## CdHg4S4Se (R3m)
r²SCAN results
remark: without LO-TO splitting
highest Γ-point phonon frequency: 283 1/cm